With r2SCAN+rVV10, we obtain for BaAg2Se2 (barium silver selenide) (P-3m1, No. 164) a density of 6.48 g/cm³ and a cohesive energy of 3.82 eV/atom.
With r2SCAN+U, we obtain for La2MnVO6 (lanthanum manganese vanadium oxide) (P21/c, No. 14) a density of 6.38 g/cm³ and an energy above competing phases of -2 meV/atom.
Calculations on Ag4NiO2F (R-3m, No. 166) with r2SCAN yield a density of 8.72 g/cm³, an energy above competing phases of 28 meV/atom, a cohesive energy of 3.53 eV/atom and a states at Fermi level of 0.30 per eV per atom.
With r2SCAN, we obtain for CrCoP (chromium cobalt phosphide) (Pnma, No. 62) a density of 6.84 g/cm³, an energy above competing phases of -124 meV/atom, a cohesive energy of 4.42 eV/atom and a states at Fermi level of 0.68 per eV per atom.
Calculations on Tc5Si3 (technetium silicide) (I4/mcm, No. 140) with r2SCAN yield a density of 8.97 g/cm³, a cohesive energy of 6.09 eV/atom and a states at Fermi level of 0.82 per eV per atom. Experimentally, Tc5Si3 (phase not stated) has a density of 8.968 g/cm³ (X-ray).
Calculations on nickel aluminate (Imma, No. 74) with r2SCAN+U yield a density of 4.43 g/cm³ and an energy above competing phases of 60 meV/atom. In the lab, NiAl2O4 (Fd-3m) shows a density of 4.45 g/cm³ (293 K).
Calculations on calcium dodecaboride (Fm-3m, No. 225) with PBE yield a density of 2.66 g/cm³, a cohesive energy of 6.04 eV/atom and a states at Fermi level of 0.03 per eV per atom.
Calculations on CuMn2InTe4 (copper manganese indium telluride) (I-42m, No. 121) with r2SCAN yield a density of 5.39 g/cm³ and a cohesive energy of 3.20 eV/atom.